{"compound": "CoIrSi4", "space_group": "#166", "method": "SevenNet-l3i5 (machine-learned potential)", "volume per atom [Å3/atom]": 14.1}
{"compound": "NbLi3S4", "space_group": "#215", "method": "PBE", "bulk modulus [GPa]": 10}
{"compound": "awaruite (FeNi3)", "method": "MACE-MPA-0 (machine-learned potential)", "bulk modulus [GPa]": 212}
{"compound": "Zr2LaNaO6", "space_group": "#44", "method": "PBEsol", "remark": "without LO-TO splitting", "top zone-centre optical mode [cm⁻¹]": 780}
{"compound": "TiSiC2", "space_group": "#156", "system": "-1.5% equibiaxial strain in (0001)", "method": "optB88-vdW", "hole effective mass mh* harmonically averaged over directions [m_0]": 0.715}
{"compound": "FeCuC2O6", "space_group": "#148", "system": "in the MnFeC2O6 lattice", "method": "r2SCAN+rVV10", "largest single-site spin moment (m_max) [Bohr magnetons]": 3.820}
{"compound": "SnTiS4", "space_group": "#65", "method": "r2SCAN", "remark": "doubtful", "electronic density of states near the Fermi level (within about 0.2 eV) [states/eV per atom]": 0.080}
{"compound": "SnIn2Ti12Si", "space_group": "#187", "method": "LDA (VWN)", "electronic density of states near the Fermi level (within about 0.4 eV) [states/eV per atom]": 1.148}
{"compound": "SnMo2TiS8", "space_group": "#12", "method": "MACE-MPA-0 (machine-learned potential)", "remark": "without LO-TO splitting", "top zone-centre optical mode [cm⁻¹]": 332}
{"compound": "Sc2I3Br3", "space_group": "R3", "method": "LDA", "ΔEf [eV per atom]": -1.88}
{"compound": "NiMnInAl", "space_group": "#123", "system": "+3% (001) biaxial strain, out-of-plane dimension fixed", "method": "WC", "total magnetic moment per atom [μB/atom]": 0.74}
{"compound": "Sn5Li13", "space_group": "#164", "system": "uniaxially strained by +0.8% along [1-100]", "method": "PBE", "electronic density of states near the Fermi level (within about 0.4 eV) [states/eV per atom]": 0.184}
{"compound": "MgInAlO4", "space_group": "R3m", "system": "+1.2% uniaxial strain along [0001]", "method": "PBEsol", "computed electronic band gap [eV]": 2.52}
{"compound": "CdZnTiSe4", "space_group": "I-4", "method": "GLLB-SC", "computed electronic band gap [eV]": 1.55}
{"compound": "gallium arsenide (GaAs)", "space_group": "#186", "system": "in the InAs lattice", "method": "LDA", "remark": "doubtful", "elastic stiffness constant C44 [GPa]": 28.02, "Poisson's ratio (Voigt–Reuss–Hill average)": 0.008, "longitudinal sound velocity vl (polycrystalline) [km s⁻¹]": 3.796, "polycrystalline shear wave velocity [km s⁻¹]": 2.673, "Debye characteristic temperature from elastic data [K]": 285.6, "measured": "unstrained GaAs (F-43m): Poisson's ratio 0.24, longitudinal speed of sound 5.24 km/s, transverse speed of sound 3.35 km/s (single crystal, 300 K, piezoelectrically active shear mode); unstrained GaAs (zincblende, F-43m): Debye temperature 345 K (0 K, from elastic constants)"}
{"compound": "PtCoFe6", "space_group": "#123", "system": "+1% equibiaxial strain in (001)", "method": "EAM (force field)", "volume per atom [Å3/atom]": 11.6}
{"compound": "NiCo", "space_group": "#123", "system": "+1.5% equibiaxial strain in (001)", "method": "PBEsol", "strain along the (001) plane normal [%]": -1.722}
{"compound": "AuLiSb", "space_group": "#215", "method": "PET-OMat-S (machine-learned potential)", "volume per atom [Å3/atom]": 22.7}
{"compound": "Co2AlBi", "space_group": "P21", "method": "PBE", "volume per atom [Å3/atom]": 15.2}
{"compound": "zinc-blende indium phosphide", "method": "PBE0", "computed minimum direct energy gap [eV]": 1.988, "measured": "band gap 1.35 eV (300 K)"}
{"compound": "In3ScO6", "space_group": "#8", "method": "MACE-MPA-0 (machine-learned potential)", "ΔEf [eV per atom]": -2.15}
{"compound": "Bi2BrICl4", "system": "freestanding sheet", "method": "HSE06@PBE", "remark": "doubtful", "VBM depth below vacuum [eV]": 7.81}
{"compound": "Mo2WNbS8", "space_group": "#156", "method": "PBE+D3(BJ)", "volume per atom [Å3/atom]": 17.6}
{"compound": "VLi2Se2", "space_group": "#115", "method": "MACE-MPA-0 (machine-learned potential)", "GH [GPa]": 12.75, "modulus of elasticity (Hill average) [GPa]": 33.13, "elastic stiffness constant C11 [GPa]": 46.16, "elastic stiffness constant C12 [GPa]": 17.30, "elastic stiffness constant C13 [GPa]": 19.02, "elastic stiffness constant C33 [GPa]": 44.95}